At the PET-OMAD-S (machine-learned potential) level, SnPtO4 [Fdd2] shows an isotropic aggregate V$_S$ of 3.030 km/s and a Debye temperature (elastic) of 448.8 K.
According to HSE06, Sc$_2$Ru$_2$Al [Immm, No. 71] has an electronic density of states near the Fermi level (within about 0.2 eV) of 0.439 states/eV per atom.
At the r2SCAN level, GeS$_2$ [P3$_1$21, No. 152] (biaxial ε$_∥$ = -0.75%, (0001) plane) shows an elastic strain energy of 0.548 meV atom⁻¹ and a mean in-plane stress (negative in compression) of -0.515 GPa.
At the HSE06 level, ZrMoZn$_4$ [F-43m, No. 216] (biaxial ε$_∥$ = +0.5%, (111) plane) shows a lowest zone-centre optic mode frequency (negative when imaginary) of 92.91 cm^-1.
At the r2SCAN level, LiIrAs$_2$O$_6$ [R3, No. 146] shows a crystallographic density D$_x$ of 6.029 g/cc and a unit-cell edge length a of 5.080 Å.
According to LDA, IrRhCu2 [P4mm] has an electronic density of states near the Fermi level (within about 0.2 eV) of 0.834 states/eV per atom and an average electron speed at the Fermi level of 3.187 10⁵ m/s.
At the HSE06 level, YSAt [P2$_1$/m, No. 11] shows a volume per atom of 39 Å^3/atom.
At the HSE06 level, ordered Sn$_{0.125}$Ge$_{0.25}$Si$_{0.625}$ [I-42m, No. 121] shows a lowest zone-centre optic mode frequency (negative when imaginary) of 98.15 cm^-1.
At the MACE-MPA-0 (machine-learned potential) level, CoAgSn$_4$ [P4/mmm, No. 123] shows a G$_H$ of 21.80 GPa, a Hill-averaged Young's modulus of 58.99 GPa, an elastic stiffness constant C$_{11}$ of 99.51 GPa, an elastic stiffness constant C$_{12}$ of 56.50 GPa, an elastic stiffness constant C$_{13}$ of 47.39 GPa and an elastic stiffness constant C$_{33}$ of 100.3 GPa.
At the PET-OMAD-S (machine-learned potential) level, SrLaAl$_2$Si$_2$ [P-3m1, No. 164] shows a G$_H$ of 39.07 GPa, a Hill-averaged Young's modulus of 96.63 GPa, an elastic stiffness constant C$_{11}$ of 126.7 GPa, an elastic stiffness constant C$_{12}$ of 46.83 GPa, an elastic stiffness constant C$_{13}$ of 37.41 GPa and an elastic stiffness constant C$_{33}$ of 74.93 GPa.
According to HISS, Ti$_5$Al$_2$ [C2/m, No. 12] (at 12 gigapascals) has a volume per atom of 15 Å^3/atom.
At the HSE06+D3 level, PNO$_2$F$_6$ [Cmmm, No. 65] (remark: doubtful: two programs disagree under rVV10) shows a volume per atom of 12 Å^3/atom.